Calculated properties

When ordered Sc0.25Ga0.5Al0.25N [P3m1, No. 156] (-1.5% equibiaxial strain in (0001)) is calculated with OFR2, the strain energy is 6.728 meV atom⁻¹ and the ⟨σ_∥⟩ (tension positive) is -5.613 GPa.
We ran DFT (PBEsol) on AlIn3N2PAs [P1, No. 1] (-1% [001] uniaxial strain) and found that its strain energy is 0.655 meV atom⁻¹ and its uniaxial stress (+ tensile, − compressive) is -1.109 GPa.